First-principles data

HSE06 predicts that the As<sub>Se</sub> defect (site 1 of 2) in orthorhombic ordered HgS<sub>0.25</sub>Se<sub>0.75</sub> (Pmn2<sub>1</sub>) (1/12 substitution) (remark: doubtful) has a net spin moment of the cell of 0.499 μB and a largest spin moment on one atom of 0.090 μB.
PBEsol gives the Na<sub>Mo</sub> defect in scheelite-type calcium molybdate (I4<sub>1</sub>/a) (1/4 substitution) a net spin moment of the cell of 5 μB and a largest spin moment on one atom of 0.979 μB.
r²SCAN+rVV10 gives Ca substituting for Cu in CuSiO3 (Pmma) (1 in 8) (remark: not the ground state) a net spin moment of the cell of 7 μB and a largest spin moment on one atom of 0.729 μB.
HSEsol gives the neutral V<sub>N</sub> defect in hexagonal Sr<sub>3</sub>FeN<sub>3</sub> (P6<sub>3</sub>/m) (28-atom simulation cell) a net spin moment of the cell of 0.903 μB and a largest spin moment on one atom of 2.846 μB.
HLE17 predicts that the Co<sub>Ge</sub> defect in orthorhombic magnesium germanium nitride (25% Co substitution) has a net spin moment of the cell of 4.999 μB and a largest spin moment on one atom of 2.825 μB.
HSE06 predicts that the Al<sub>Hg</sub> defect in rhombohedral MnHgTe<sub>2</sub> (R-3m) (1/7 substitution) has a net spin moment of the cell of 24.97 μB and a largest spin moment on one atom of 4.109 μB.
TASK predicts that a neutral Mg vacancy (site 2 of 2) in Mg3MnO4 (Cmmm) (32-atom cell) has a net spin moment of the cell of 0.000 μB and a largest spin moment on one atom of 4.554 μB.
r²SCAN predicts that the neutral V<sub>Cl</sub> defect (next to 1 Mg and 2 Mn) in monoclinic MgMn<sub>2</sub>Cl<sub>6</sub> (C2/m) (36-atom simulation cell) (remark: not the ground state) has a net spin moment of the cell of 39 μB and a largest spin moment on one atom of 4.506 μB.
r²SCAN predicts that the neutral V<sub>Mg</sub> defect (site 1 of 3) in monoclinic Mg<sub>3</sub>Zn<sub>4</sub>S<sub>7</sub> (Cm) (42-atom simulation cell) has a net spin moment of the cell of 2 μB and a largest spin moment on one atom of 0.341 μB.
PBEsol predicts that the neutral V<sub>P</sub> defect in trigonal BaTiP<sub>2</sub>S<sub>8</sub> (P-3) (36-atom simulation cell) (remark: doubtful: the moment doesn't fit the electron count, so bands are partly filled on this k-mesh) has a net spin moment of the cell of 0.777 μB and a largest spin moment on one atom of 0.133 μB.
r²SCAN+rVV10 predicts that rhombohedral Mg<sub>7</sub>CoGe<sub>6</sub>O<sub>21</sub> (R-3) (intermediate pair) has a net spin moment of the cell of 10 μB and a largest spin moment on one atom of 3.231 μB.
r²SCAN gives the Ta<sub>K</sub> defect in rhombohedral potassium niobate (1/7 substitution) (remark: doubtful) a net spin moment of the cell of 1.942 μB.